Task: estimate the r2SCAN+rVV10 result for Ni(PF3)4 adsorbate on the clean (111) surface of copper (molecular adsorption, coverage 1.14 nm⁻²) (remark: at best metastable, as a reacted form is lower in r2SCAN+rVV10).
Answer: net Bader charge on the adsorbate -0.12 e and work function change on adsorption -0.34 eV

Task: estimate the DD-RSH-CAM result for a copper atom occupying a gallium lattice site in corundum-type Ga2O3 (remark: less sure for a partly filled d or f shell; the carriers may be the host's own; a charge may not be stable; the host's gap may be too wide; this method missed its lab check).
Answer: transition level above valence band (+2/+1) 1.23 eV and transition level below conduction band (+2/+1) 4.67 eV

Q: What does transition-state theory on optB88-vdW//r2SCAN+rVV10 give for tetrakis(tert-butoxo)hafnium adsorbed on a full inhibitor layer of bis(dimethylamino)dimethylsilane (bound by SiMe2(NMe2)2 + H* → SiC4H12N* + C2H7N; 2.1 per nm²), less one molecule per cell, on amorphous SiO2 with 4.1 OH per nm² (1.45 nm² cell) (remark: not checked against measurements; crowded by its periodic images; one patch of a glass that a learned potential made; the reference layer relaxed to a lower form; the slab has a lower form; with estimated vibrations)?
A: The Arrhenius activation energy of molecular desorption (250 °C) is 1.42 eV, the log10 of the rate constant of molecular desorption in s⁻¹ (150 °C) is 3.9, the log10 of the rate constant of molecular desorption in s⁻¹ (250 °C) is 7.2 and the log10 of the rate constant of molecular desorption in s⁻¹ (350 °C) is 9.3.

Task: estimate the scalar-relativistic r2SCAN result for an isolated pair of neutral As and Lu atoms (lowest electronic state found, spin-unrestricted).
Answer: net number of unpaired spins (0.35 Å apart) 2, net number of unpaired spins (0.4 Å apart) 0.00, net number of unpaired spins (0.45 Å apart) 0.00, net number of unpaired spins (0.5 Å apart) 0.00, net number of unpaired spins (0.6 Å apart) 2 and net number of unpaired spins (0.7 Å apart) 2

Q: What does r2SCAN + dilute-defect thermodynamics give for Al vacancy in Al5Mo (R-3c) (site of multiplicity 18 and symmetry .2) (remark: this method missed its lab check on diffusion in compounds)?
A: The effective (Arrhenius) formation energy at 300 °C (stoichiometric crystal) is 0.93 eV, the effective (Arrhenius) formation energy at 300 °C (0.2 at.% excess Al) is 1.08 eV and the effective (Arrhenius) formation energy at 300 °C (0.2 at.% excess Mo) is 0.53 eV.

Q: What does PBEsol on rescaled r2SCAN geometries give for a freestanding 0.59-nm-thick (001)-oriented thin film of tetragonal As1 Nb1 (I41md, no. 109) (4-atomic-layer asymmetric slab, ordered N adsorption on the Nb-terminated top side at 8.3 × 10¹⁴ atoms/cm², 300 K, conduction along the high-conductance in-plane <100> axis) (remark: not checked against measurements)?
A: The ballistic conductance per width (Fermi level shifted by -0.2 eV) is 6.25 G₀/nm, the ballistic conductance per width (Fermi level shifted by -0.1 eV) is 6.98 G₀/nm, the ballistic conductance per width (Fermi level shifted by +0.1 eV) is 4.85 G₀/nm and the ballistic conductance per width (Fermi level shifted by +0.2 eV) is 3.91 G₀/nm.

Task: estimate the r2SCAN+rVV10 result for benzene adsorbed on bare Si(100), with buckled dimers (p(2×2)) (molecular adsorption, coverage 0.85 nm⁻²).
Answer: shortest bond from adsorbate C to surface Si 1.96 Å, largest change in C-C bond length on adsorption 0.186 Å and largest change in C-H bond length on adsorption 0.011 Å

Q: What does r2SCAN+rVV10//rev-vdW-DF2 give for the elementary step CH2C(CH)O* + O* → CH2C(C)O* + OH* on Pt(111) (remark: the same calculation in rev-vdW-DF2 missed its lab check)?
A: The activation barrier from the separately adsorbed reactants is 1.54 eV.

Task: estimate the r2SCAN+rVV10 result for cubic zinc-blende (F-43m) AlN with 6.25% O on the anion sublattice and compensating cation vacancies on 2.08% of cation sites (σ = 0, Al47N45O3 supercell).
Answer: effective coordination number of Al 4.0, mean bond length of Al 1.884 Å, effective coordination number of N 4.0, mean bond length of N 1.887 Å, effective coordination number of O 3.0 and mean bond length of O 1.819 Å

Q: What does r2SCAN + harmonic transition-state theory give for oxygen vacancy near the a-HfO2/a-InGaZnO4 interface (1.9 Å into the amorphous HfO2 from interface 1, total charge +2, reaction: H in the O vacancy + H on a nearby anion → the vacancy + H2) (remark: one path at one site in one model; the reactants have a lower arrangement; only H's modes are counted; no tunnelling; not checked against measurements)?
A: The kinetic isotope effect on the forward rate, hydrogen over deuterium (at 125 °C) is 4.0 and the kinetic isotope effect on the forward rate, hydrogen over deuterium (at 400 °C) is 2.4.

Task: estimate the r2SCAN+rVV10 result for Hf0.75Zr0.25O2:Ba (Pca2₁, 3.12% cation-site substitution, 1.56% of O sites vacant for charge balance) (relaxed lattice parameters and positions (zero stress), one Hf23Zr8BaO63 SQS, no configurational averaging).
Answer: mean Born effective charge of Ba 2.86 e, mean Born effective charge of Hf 5.22 e, mean Born effective charge of Zr 5.25 e and mean Born effective charge of O -2.62 e

Q: What does RPBE//rev-vdW-DF2 give for HCOOH on Ru(10-15) (remark: the same calculation in rev-vdW-DF2 missed its lab check on binding energies; some starts fell apart, so it may be short-lived)?
A: The harmonic free energy of adsorption at 10 Pa (200 °C) is 0.75 eV, the harmonic free energy of adsorption at 10 Pa (300 °C) is 1.01 eV and the harmonic free energy of adsorption at 10 Pa (400 °C) is 1.26 eV.

Q: What does transition-state theory on optB88-vdW//r2SCAN+rVV10 (no better than guessing on published processes) give for the initial uptake of MoCl5 after the inhibitor pentanenitrile (100 Pa; a full layer wherever it stays) on bare W(110) surface relative to amorphous SiO2 with 4.1 OH nm⁻² (precursor partial pressure 10 Pa) (remark: r2SCAN+rVV10 missed its lab check on sticking probabilities; first steps on ideal surfaces, not a film's selectivity; one patch of a glass that a learned potential made; the limits are for a further step that takes 1 s or no time; the slab has a lower form; this approach missed its lab check on selectivity; uptake on SiO2 may be too low; uptake on W(110) is rough)?
A: The lower limit of log10 of the uptake rate on W(110) over that on SiO2 (400 °C) is -3.9, the lower limit of log10 of the uptake rate on W(110) over that on SiO2 (550 °C) is -5.8, the upper limit of log10 of the uptake rate on W(110) over that on SiO2 (400 °C) is 0.4 and the upper limit of log10 of the uptake rate on W(110) over that on SiO2 (550 °C) is 1.0.

Q: What does rev-vdW-DF2//r2SCAN+rVV10 give for the reaction Zn* + 2 F* + Htfac(g) → Zn vacancy + ZnF(tfac)(g) + HF(g) (tfac = trifluoroacetylacetonate) at a top Zn atom (originally bonded to 4 F and 1 O) on F-terminated wurtzite ZnO(10-10) with 11.9 F/nm² (1.34 nm² supercell) (remark: r2SCAN+rVV10 missed its lab check on which materials etch; the surface is metastable, as it has a lower form)?
A: The overall reaction energy per atom removed is 1.88 eV.

Q: What does a mean-field microkinetic model on optB88-vdW//rev-vdW-DF2 (worse than guessing on published processes) give for the Ni(acac)2/Al(C2H5)3 thermal ALD process for NiAl on Al/Ni-terminated NiAl(110) (doses: 10 Pa for 2 s then 100 Pa for 10 s, with 5 s purges, acac: acetylacetonate) (remark: this model missed its lab check; the model has no sink for the precursor's carbon, so any that stays limits growth; self-limited growth, off the film's composition, with solid C favoured; not yet steady; may be a numerical spike)?
A: The net Al growth per cycle (100 °C) is 0.00 atoms/nm² and the net Ni growth per cycle (100 °C) is 0.53 atoms/nm².

Task: estimate the rev-vdW-DF2 result for Al(N(CH3)2)(CH3)2 adsorbed on Al/Sc-terminated Al3Sc(111).
Answer: zero-point energy change on adsorption 0.04 eV, net Bader charge on the adsorbate -0.43 e, work function change on adsorption (one adsorbate per 1.16 nm²) -0.47 eV and highest harmonic wavenumber of the adsorbate 3001 cm-1